Ru(0001) (clean surface), dicarbonyl(cyclopentadienyl)(ethyl)ruthenium adsorbed on a full inhibitor layer of acetylacetone (enol) (bound by Hacac → C5H7O2* + ½ H2; 2.5 per nm²), surface cell area 1.57 nm², p = 10 Pa | transition-state theory on r²SCAN+rVV10 (remark: not checked against measurements; with estimated vibrations) | log10 of the equilibrium site occupancy (fraction of sites) by the intact molecule at 250 °C, neglecting reactions -7.0
amorphous TiO2 with 4.1 OH per nm², MoO2Cl2 adsorbed on a full inhibitor layer of (dimethylamino)trimethylsilane (bound by SiMe3(NMe2) + H* → SiC3H9* + C2H7N; 3.4 per nm²), 1.46 nm² cell, gas at 10 Pa | transition-state theory on rev-vdW-DF2//r²SCAN+rVV10 (remark: not checked against measurements; one patch of a glass that a learned potential made; with estimated vibrations) | log10 of the equilibrium site occupancy (fraction of sites) by the intact molecule at 400 °C, neglecting reactions -10.3
non-crystalline Si3N4 with 4.3 surface NH2 and 4.3 surface NH per square nanometer, Ge2H6 adsorbed, surface cell area 1.16 nm², p = 10 Pa | transition-state theory on ωB97M-V//r²SCAN+rVV10 (remark: not checked against measurements; one patch of a glass that a learned potential made; the slab has a lower form) | log10 of the equilibrium site occupancy (fraction of sites) by the intact molecule at 250 °C, neglecting reactions -7.3
non-crystalline Al2O3 with 7.2 surface OH groups per square nanometer, dicarbonyl(methylcyclopentadienyl)(nitrosyl)molybdenum adsorbed on a full inhibitor layer of acetic acid (bound by AcOH + OH* → C2H3O2* + H2O; 5.4 per nm²), surface cell area 1.11 nm², p = 10 Pa | transition-state theory on r²SCAN+rVV10 (remark: not checked against measurements; one patch of a glass that a learned potential made; the reference layer relaxed to a lower form; the slab has a lower form; with estimated vibrations) | log10 of the equilibrium site occupancy (fraction of sites) by the intact molecule at 250 °C, neglecting reactions -8.1
Mo(110) (clean surface), HCOOH adsorbed, surface cell area 1.12 nm², p = 10 Pa | transition-state theory on optB88-vdW//r²SCAN+rVV10 (remark: not checked against measurements) | log10 of the equilibrium site occupancy (fraction of sites) by the intact molecule at 250 °C, neglecting reactions 0.0
non-crystalline HfO2 with 6.7 surface OH groups per square nanometer, HfCl4 adsorbed on a full inhibitor layer of benzenethiol (bound by PhSH + OH* → C6H5S* + H2O; 4.2 per nm²), surface cell area 1.19 nm², p = 10 Pa | transition-state theory on ωB97M-V//r²SCAN+rVV10 (remark: not checked against measurements; one patch of a glass that a learned potential made; with estimated vibrations) | log10 of the equilibrium site occupancy (fraction of sites) by the intact molecule at 250 °C, neglecting reactions -7.0
W(110) (clean surface), dicarbonyl(methylcyclopentadienyl)(nitrosyl)molybdenum adsorbed on a full inhibitor layer of butanethiol (bound by BuSH → C4H9* + S* + ½ H2; 2.7 per nm²), less one molecule per cell,, surface cell area 1.48 nm², p = 10 Pa | transition-state theory on r²SCAN+rVV10 (remark: not checked against measurements; with estimated vibrations) | log10 of the equilibrium site occupancy (fraction of sites) by the intact molecule at 250 °C, neglecting reactions -4.9
non-crystalline SiO2 with 4.1 surface OH groups per square nanometer, bis(ethylcyclopentadienyl)ruthenium adsorbed on a full inhibitor layer of acetylacetone (enol) (bound by Hacac → C5H7O2* + H*; 0.7 per nm²), surface cell area 1.45 nm², p = 10 Pa | transition-state theory on rev-vdW-DF2//r²SCAN+rVV10 (remark: not checked against measurements; one patch of a glass that a learned potential made; the slab has a lower form; with estimated vibrations) | log10 of the equilibrium site occupancy (fraction of sites) by the intact molecule at 250 °C, neglecting reactions -5.8
clean Si(100)-p(2×2) with buckled dimers, SiH4 adsorbed, surface cell area 1.18 nm², p = 10 Pa | transition-state theory on optB88-vdW//r²SCAN+rVV10 (remark: not checked against measurements) | log10 of the equilibrium site occupancy (fraction of sites) by the intact molecule at 250 °C, neglecting reactions -7.0
amorphous Ta2O5 with 4.7 OH per nm², (cyclopentadienyl)trimethoxohafnium adsorbed, 1.27 nm² cell, gas at 10 Pa | transition-state theory on r²SCAN+rVV10 (remark: not checked against measurements; includes a rearrangement of the surface; one patch of a glass that a learned potential made; the slab has a lower form) | log10 of the equilibrium site occupancy (fraction of sites) by the intact molecule at 250 °C, neglecting reactions 0.0
hydroxylated m-ZrO2(-111) with 4.5 bridging OH/nm², MoCl5 adsorbed on a full inhibitor layer of bis(dimethylamino)dimethylsilane (bound by SiMe2(NMe2)2 + H* → SiC4H12N* + C2H7N; 2.3 per nm²), less one molecule per cell,, surface cell area 1.33 nm², p = 10 Pa | transition-state theory on ωB97M-V//r²SCAN+rVV10 (remark: not checked against measurements; with estimated vibrations) | log10 of the equilibrium site occupancy (fraction of sites) by the intact molecule at 400 °C, neglecting reactions 0.0
Cu(111) (clean surface), H2O adsorbed on a full inhibitor layer of methanesulfonic acid (bound by MeSO3H → CH3SO3* + ½ H2; 5.4 per nm²), surface cell area 1.48 nm², p = 10 Pa | transition-state theory on rev-vdW-DF2//r²SCAN+rVV10 (remark: r2SCAN+rVV10 missed its lab check on layers' densities and losses; includes a rearrangement of the surface) | log10 of the equilibrium site occupancy (fraction of sites) by the intact molecule at 250 °C, neglecting reactions -10.1
AlN(0001) fully covered by NH2 and NH3 in a 3:1 ratio, one per top Al site, MoF6 adsorbed, surface cell area 1.00 nm², p = 10 Pa | transition-state theory on rev-vdW-DF2//r²SCAN+rVV10 (remark: not checked against measurements; includes a surface proton's move; the polar slab has an unscreened field) | log10 of the equilibrium site occupancy (fraction of sites) by the intact molecule at 250 °C, neglecting reactions -5.0
pristine TiN(100), tricarbonyl(trimethylenemethane)ruthenium adsorbed on a full inhibitor layer of ethanethiol (bound by EtSH → C2H5S* + ½ H2; 5.0 per nm²), surface cell area 1.78 nm², p = 10 Pa | transition-state theory on r²SCAN+rVV10 (remark: not checked against measurements; its electronic state is in doubt; with estimated vibrations) | log10 of the equilibrium site occupancy (fraction of sites) by the intact molecule at 250 °C, neglecting reactions -10.4
Pt(111) (clean surface), MoOF4 adsorbed, surface cell area 1.07 nm², p = 10 Pa | transition-state theory on optB88-vdW//r²SCAN+rVV10 (remark: not checked against measurements; its electronic state is in doubt) | log10 of the equilibrium site occupancy (fraction of sites) by the intact molecule at 250 °C, neglecting reactions -7.6
Cu2O(100) with 5.6 bridging OH per nm² (a model of copper's native oxide), H2O adsorbed on a full inhibitor layer of 3-hexyne (bound by hexyne + H* → C6H11*; 2.8 per nm²), 1.43 nm² cell, gas at 10 Pa | transition-state theory on optB88-vdW//r²SCAN+rVV10 (remark: r2SCAN+rVV10 missed its lab check on layers' densities and losses) | log10 of the equilibrium site occupancy (fraction of sites) by the intact molecule at 250 °C, neglecting reactions -7.1